DFT results

With PBEsol ΔSCF on r2SCAN+rVV10 geometries, we obtain for a Cl atom (bonded to 3 Ru of the surface; one of 3 alike) of the adsorbed product of the step MoCl3* → MoCl2* + Cl* (earlier: MoCl5 dissociates at its bond to Cl, then the fragment gives Cl to the face) on clean (0001) surface of ruthenium (adsorbed at a surface density of 0.99 × 10¹⁴ per cm²) (remark: its lab check passed, but had no case like this; the product may have lower forms) a Cl 2p3/2 core-level binding energy (CLBE, Fermi-level reference, aligned to one measured peak) of 198.96 eV.